DFT results

crystal	case	theory	remark	result
amorphous SiO2 with 4.1 Si-CH3 per nm²	etch step (*O)3Si(CH3) + HCl(g) → (*O)2SiCl(CH3) + *OH (HCl breaking the Si-O back bond), at the Si that starts bonded to O at 1.61, O at 1.64, O at 1.66 and C at 1.84 Å, whose 1.66 Å bond breaks, 1.45 nm² cell	HSE06-D3(BJ)//r2SCAN+rVV10	r2SCAN+rVV10 missed its lab check on barriers; may include the release of crowding strain; one patch of a glass that a learned potential made; one site of one small amorphous model	Ea (from the adsorbed state) 1.44 eV; E(TS) − E(separated reactants) 1.04 eV; reverse barrier height 2.09 eV
Si(111), with one H on each top Si atom	etch step (*Si)SiCl3 → *SiCl + SiCl2(g) (SiCl2 leaving), 1.15 nm² cell	rev-vdW-DF2//r2SCAN+rVV10	r2SCAN+rVV10 missed its lab check on barriers	kinetic barrier 1.67 eV; Ea,rev (from the adsorbed products) 0.26 eV; effective barrier including desorption, defined as the largest rise from any state to a later state 1.69 eV